Compound; System; Functional; Remark; Result
the reaction Ru(EtCp)2* → Ru(EtCp)* + (EtCp)* on Ru(0001) precovered with 0.6 (EtCp) per nm²; 1.59 nm² cell; harmonic transition-state theory on rev-vdW-DF2; "this method missed its lab check on clean surfaces' barriers; DFT didn't follow the whole path; may be too fast, as any rise to the separated fragments isn't counted"; "log10(kf/s⁻¹) at 200 °C -0.7; log10(kf/s⁻¹) at 300 °C 1.7; log10(kf/s⁻¹) at 400 °C 3.4"
reaction CH3C(CH2)CH3* + O* → CH3C(CH2)CH2* + OH* on the Mo(321) surface; -; harmonic transition-state theory on r2SCAN+rVV10//rev-vdW-DF2; the same calculation in rev-vdW-DF2 missed its lab check on barriers; "lg(kf/s⁻¹) at 200 °C, site-normalised, unit coverages 1.0; lg(kf/s⁻¹) at 300 °C, site-normalised, unit coverages 2.9; lg(kf/s⁻¹) at 400 °C, site-normalised, unit coverages 4.3; log10 of the reverse rate constant in s⁻¹ at 300 °C, per site at unit coverages 1.2"
N2H4* + Cl* → NH2NH* + HCl* over Rh(111) at an Cl precoverage of 6.0 per nm²; supercell area of 1.01 nm²; harmonic transition-state theory on optB88-vdW//rev-vdW-DF2; the same calculation in rev-vdW-DF2 missed its lab check on clean surfaces' barriers; "lg(kf/s⁻¹) at 200 °C, site-normalised, unit coverages -1.0; lg(kf/s⁻¹) at 300 °C, site-normalised, unit coverages 1.5; lg(kf/s⁻¹) at 400 °C, site-normalised, unit coverages 3.3; log10 of the reverse rate constant in s⁻¹ at 300 °C, per site at unit coverages 7.7"
bond scission of adsorbed CHCO that gives CHC* and O* on iridium (211); -; harmonic transition-state theory on optB88-vdW//rev-vdW-DF2; the same calculation in rev-vdW-DF2 missed its lab check on barriers; "log10(kf/s⁻¹) at 200 °C -3.7; log10(kf/s⁻¹) at 300 °C -0.8; log10(kf/s⁻¹) at 400 °C 1.3; log10 of the reverse rate constant in s⁻¹ at 300 °C, per site at unit coverages -6.1"